First-principles data

HISS gives tetragonal Ag₂MnSnSe₄ in I-42m a max. atomic spin moment ms of 4.617 Bohr magnetons.

r2SCAN-L predicts that hexagonal Al₄Pt₂GaGe in P-6m2 has a DOS near EF (about ±0.2 eV) of 0.262 states/eV per atom.